Simulation summary

formula & symmetry & method & remark & mixing energy relative to PdTeI₂ and PdSeI₂ in the P21/m structure [meV per atom] \\
\hline
Pd₄TeSe₃I₈ & Cm & rev-vdW-DF2 & doubtful: the cell and its end members may not have kept one structure & -0.882 \\